| Compound | Symmetry | Method | Hole mass in the lightest direction [mₑ] | Hole mass in the heaviest direction [mₑ] | Holes' distance to the next band at their edge [eV] | Electrons' least distance to the next band, among the states near their edge [eV] | Holes' least distance to the next band, among the states near their edge [eV] |
|---|---|---|---|---|---|---|---|
| CaThN₂ | I4₁/amd | a calculation of effective masses (r²SCAN on HSE06's structure, without spin-orbit coupling) | 0.67 | 4.39 | 0.00 | 1.99 | 0.00 |